## In1 Te4 Th5 in P2/m, no. 10, (115) surface
r2SCAN+rVV10 results
work function Φ: 2.9 eV

## Co3 N4 Si1 in Pmn21, no. 31, (010) surface
r²SCAN results
work function Φ: 5.1 eV

## half-Heusler MgAuSn in F-43m, (100) surface
r²SCAN results
work function Φ: 4.3 eV

## IrPtB in Pnma, (111) surface
r2SCAN+rVV10 results
work function Φ: 5.5 eV